Calculated properties

Mn2IrRhCo2Al2 (P-4m2), neutral antisite manganese on the rhodium sublattice (Mn_Rh), 32-atom cell by BEEF-vdW (remark: doubtful) -> electronic density of states near the Fermi level (within about 0.4 eV) 0.544 states/eV per atom, spin polarisation in the vicinity of the Fermi level 72.79 %, total spin magnetic moment of the cell 30.11 μB, largest single-site spin moment (m_max) 3.022 μB
Co6HfSi4 (P-6m2) by AM05 -> electronic density of states near the Fermi level (within about 0.4 eV) 0.623 states/eV per atom
epsilon-FeSi-type nickel monosilicide, germanium substitutional on silicon (Ge_Si), 1 in 16 by r2SCAN-L -> electronic density of states near the Fermi level (within about 0.4 eV) 0.359 states/eV per atom
TaSnPt2Se8 (Pm) by r2SCAN+D3(BJ) -> electronic density of states near the Fermi level (within about 0.4 eV) 0.244 states/eV per atom
Sr2Pd4Ga3Al (P-4m2), neutral vacant strontium site (Va_Sr), 40-atom cell by PBEsol -> electronic density of states near the Fermi level (within about 0.4 eV) 0.517 states/eV per atom
V3C2 (Cmcm) by PBEsol -> electronic density of states near the Fermi level (within about 0.4 eV) 0.507 states/eV per atom
ZrIrPdAl (F-43m) by r2SCAN-L -> electronic density of states near the Fermi level (within about 0.4 eV) 0.586 states/eV per atom
AgInSe2 (silver indium selenide) (R-3m) by LDA -> electronic density of states near the Fermi level (within about 0.4 eV) 0.373 states/eV per atom